Formula; Case; Functional; Remark; Result
w-AlN; pair made of Ga incorporated on the Al sublattice and interstitial N, q = +3, point group C1; HSE06 at r2SCAN's lattice; the structure may be metastable in r2SCAN; bond length N-N (at the defect) 1.109 Å
bare cubic TaN(100), distorted; N atom (bonded to N, and to Ta of the surface) of intact adsorbed N2, coverage 0.65 per nm²; r2SCAN+rVV10; "the thin slab distorts; the surface is metastable, as it has a lower form"; "bond length N-N 1.20 Å; bond length N-Ta (to the surface) 2.17 Å; height above the adsorbate-free surface's top heavy atom 1.6 Å"
rhombohedral perovskite LaAlO₃; pair made of N incorporated on the O sublattice and N incorporated on the O sublattice, q = +1, point group C1; PBEsol at r2SCAN's lattice; -; bond length N-N (at the defect) 1.401 Å